DFT results

Mg4H2O5 (P-3m1) was studied in r²SCAN0, where its computed maximum gap around the Fermi energy equals 7.454 eV and its computed energy gap between occupied and unoccupied states equals 7.454 eV. Within HSE06@PBE, a neutral vacancy on the oxygen sublattice (next to 1 Hf and 2 Sn) in HfSnO4 (Cmmm) (24-atom supercell) is found to have a computed maximum gap around the Fermi energy of 1.639 eV and a computed energy gap between occupied and unoccupied states of 1.639 eV. Within PBEsol, a neutral vacancy on the sulfur sublattice (site 3 of 6) in Cd5HgS6 (Pm) (24-atom supercell) is found to have a computed maximum gap around the Fermi energy of 1.003 eV and a computed energy gap between occupied and unoccupied states of 1.003 eV. Mg2SiO4 (Fd-3m) was studied in PBE, where its computed maximum gap around the Fermi energy equals 4.782 eV and its computed energy gap between occupied and unoccupied states equals 4.782 eV. Experimentally, Mg2SiO4 (forsterite, Pnma) has a band gap of 8.7 eV (300 K, normal-incidence specular reflectance).